Crystal & System & Method & Remark & Result \\
\hline
hydroxylated α-Al2O3 (0001) facet with bridge-bonded OH at a surface concentration of 15.3/nm² & Al atom (bonded to 2 C and Cl, and to O of the surface) of intact adsorbed AlMe2Cl, coverage = 0.73/nm2 & PBEsol ΔSCF on r2SCAN+rVV10 geometries & its lab check passed, but had no case like this; its calibration, in a metal, may not carry over & Al 2p3/2 BE (vs. E_vac of the adsorbate-free surface, one-point calibration to experiment) 77.43 eV \\
pristine NiAl (110) facet & surface Al atom (bonded to 6 Ni and 4 Al, and to I of the adsorbate; 0.1 Å below the adsorbate-free surface's top heavy atom; one of 4 alike) beside reacted SiI4 (split into Si (on Al and Ni) and 4 × I (on Al and Ni)), coverage = 1.08/nm2 & RPBE ΔSCF on r2SCAN+rVV10 geometries & its lab check passed, but had no case like this; its calibration, in a metal, may not carry over; other products may be lower & Fermi-referenced Al 2p3/2 XPS binding energy calibrated to a single measured peak 72.73 eV \\
pristine AlN (10-10) facet & surface Al atom (bonded to 3 N, and to F of the adsorbate; 0.1 Å above the adsorbate-free surface's top heavy atom; Al-N 1.84 to 1.91 Å, Al-adsorbate F 1.71 Å; one of 2 alike) beside reacted WF6 (split into F4W (on Al and N) and 2 × F (on Al)), coverage = 1.08/nm2 & PBEsol ΔSCF on r2SCAN+rVV10 geometries & its lab check passed, but had no case like this; its calibration, in a metal, may not carry over; other products may be lower & Al 2p3/2 BE (vs. E_vac of the adsorbate-free surface, one-point calibration to experiment) 78.41 eV \\
Ir(111), with a quarter layer of O in fcc hollows (2×2) & Al atom (bonded to 3 C, and to O of the surface) of intact adsorbed AlEt3, coverage 0.98 per nm² & r2SCAN ΔSCF on r2SCAN+rVV10 geometries & its lab check passed, but had no case like this; its calibration, in a metal, may not carry over; at best metastable, as a reacted form is lower & Fermi-referenced Al 2p3/2 XPS binding energy calibrated to a single measured peak 71.52 eV \\
bare Al(111) & surface Al atom (bonded to 9 Al, and to Zr of the adsorbate; level with the adsorbate-free surface's top heavy atom; one of 2 alike) beside intact adsorbed ZrCl4, coverage 0.91 per nm² & RPBE ΔSCF on r2SCAN+rVV10 geometries & its lab check passed, but had no case like this & Fermi-referenced Al 2p3/2 XPS binding energy calibrated to a single measured peak 72.47 eV; Al 2p3/2 relative binding energy (substrate line set to zero) -0.17 eV \\
bare RuAl(110) & surface Al atom (bonded to 6 Ru and 3 Al, and to N of the adsorbate; 0.1 Å above the adsorbate-free surface's top heavy atom) beside reacted Sn(NMe2)4 (split into C6H18N3Sn (on Al and Ru) and C2H6N (on Al and Ru)), coverage 1.00 per nm² & r2SCAN ΔSCF on r2SCAN+rVV10 geometries & its lab check passed, but had no case like this; its calibration, in a metal, may not carry over; other products may be lower & Fermi-referenced Al 2p3/2 XPS binding energy calibrated to a single measured peak 72.07 eV \\